Calculated properties

| Compound | Symmetry | Case | Theory | Remark | Net spin moment of the cell [μB] | Largest spin moment on one atom [μB] |
|---|---|---|---|---|---|---|
| LiNaC₂ | C2 | barium replacing sodium (Ba_{Na}) (14-fold site), 1 in 6 | DFT (LDA) | doubtful: a missing or small moment may come from starting with too little spin, or none | 0.000 | 0.000 |
| AlGaIn₂O₆ | P6̄m2 | neutral missing indium atom (V_{In}), 30-atom cell | DFT (LDA) | - | 3 | 0.214 |
| cubic calcium zirconium trioxide | - | niobium replacing zirconium (Nb_{Zr}), 25% Nb | AM05 | doubtful | 0.125 | 0.030 |
| zinc germanium dinitride (ZnGeN₂) | R3m | neutral missing zinc atom (V_{Zn}), under -0.8% of biaxial strain in the (0001) plane (on the ordered crystal's own axes), 28-atom cell | DFT-PBEsol | doubtful | 0.222 | 0.023 |
| Ga2AlP2As | Imm2 | neutral Ga vacancy (next to 4 P), 30-atom cell | DFT (LDA) | doubtful | 0.001 | 0.000 |
| Ti₂ZrBa₃O₉ | Cmm2 | neutral missing oxygen atom (V_{O}) (next to 1 Ti and 1 Zr), 30-atom cell | DFT-PBEsol | doubtful: the moment doesn't fit the electron count, so bands are partly filled on this k-mesh | 1.105 | 0.171 |
| monoclinic tungstia | P2₁/c | neutral missing oxygen atom (V_{O}) (site 2 of 6), 32-atom cell | DFT-r2SCAN | doubtful | 0.312 | 0.038 |
| Ti₃SrBa₂O₉ | P4mm | neutral missing oxygen atom (V_{O}) (site 4 of 6), 30-atom cell | AM05 | - | 0.062 | 0.010 |